DFT results

When Pb2Sb2O4ICl (space group Amm2) is calculated with DFT (LDA), the harmonic average of the effective mass of holes over crystal directions is 1.010 m0 and the formation energy referenced to the Cmcm phases of PbSbO2I and PbSbO2Cl is 18.29 meV per atom.
We ran DFT-r2SCAN on the (0 1 0) surface plane of Cd5SeTe4 (space group Imm2) (11.3 Å film) and found that its CBM depth below vacuum is 3.98 eV.